DFT results

formula; symmetry; theory; mean bond length between the Br site and its 2 nearest neighbours [angstrom]
NaMgHBr2; P2/m; PBEsol; 2.735